Simulation summary

1. Nb5Mn in Cmmm: PET-OMat-S (machine-learned potential) volume 17.1 Å³ per atom